DFT results

1. Ni3VAsO8 in C2/m: PBE+U largest single-site spin moment (m_max) 1.790 μB
2. CoCu3 in Cmmm, +3% biaxial strain in the (001) plane: AM05 largest single-site spin moment (m_max) 1.534 μB
3. barium monoferrite (BaFe2S4) in I4/m, -1% [100] uniaxial strain: DFT (LDA) largest single-site spin moment (m_max) 2.536 μB
4. KNiP3O9 in R3, +1.5% biaxial strain parallel to (11-20): DFT-PBE largest single-site spin moment (m_max) 1.658 μB, energy relative to the unstrained structure 1.246 meV per atom, mean biaxial stress (tension positive) 1.164 GPa
5. Li4V3GaO8 in C2/m: DFT-r2SCAN largest single-site spin moment (m_max) 1.780 μB
6. TaVSe5 in P2/m: HSEsol largest single-site spin moment (m_max) 1.322 μB
7. CoNiTi2O6 in R3, +1.2% [0001] uniaxial strain: DFT-PBEsol (remark: not the ground state) largest single-site spin moment (m_max) 2.384 μB, energy relative to the unstrained structure 0.853 meV per atom, applied uniaxial stress (σ > 0 for tension) 2.381 GPa
8. KCr8O13 in R-3: DFT-r2SCAN largest single-site spin moment (m_max) 2.820 μB
9. Cs2MnF6 in Fm-3m, fixed Rb2MnF6 cell: DFT-PBEsol largest single-site spin moment (m_max) 2.675 μB
10. MnGeO4 in Cmmm: revPBE (remark: not the ground state) largest single-site spin moment (m_max) 2.733 μB
11. Mn2PCl in Cm, +2.4% biaxial strain parallel to (001): DFT-HSE06 largest single-site spin moment (m_max) 3.870 μB
12. Cs2Li3VO4 in Ibam: DFT-r2SCAN largest single-site spin moment (m_max) 1.740 μB
13. CaV2B2O7 in R-3c: DFT-r2SCAN largest single-site spin moment (m_max) 1.810 μB
14. EuMoB2 in Imma: PBE+U largest single-site spin moment (m_max) 6.680 μB
15. FeZnCr4O8 in Cm: DFT-r2SCAN largest single-site spin moment (m_max) 3.590 μB
16. Cr20Mn3P6 in Fm-3m: DFT-PBE largest single-site spin moment (m_max) 3.310 μB
17. CsLiCoF4 in P4/mmm, under 1.5 GPa pressure: DFT-PBE largest single-site spin moment (m_max) 2.424 μB
18. MnZnS2 in Cm: DFT-PBEsol largest single-site spin moment (m_max) 3.987 μB
19. CoTiF6 in Fm-3m, fixed CoZrF6 cell: DFT-HSE06 largest single-site spin moment (m_max) 2.820 μB
20. KZnErH6 in P3m1: DFT-r2SCAN (remark: not the ground state) largest single-site spin moment (m_max) 2.835 μB
21. LiCaCrF6 in P-31c: DFT-PBEsol largest single-site spin moment (m_max) 2.353 μB
22. MnS in R-3m: DFT (LDA) largest single-site spin moment (m_max) 4.290 μB [measured: MnS (α, Fm-3m): ordered moment 5 μB (for Mn, low temperature, neutron diffraction)]
23. Sr2HfMnO6 in I4/m: DFT-r2SCAN largest single-site spin moment (m_max) 2.771 μB
24. PrBiTe2Cl2 in P4mm: PBE+D3(BJ) largest single-site spin moment (m_max) 1.943 μB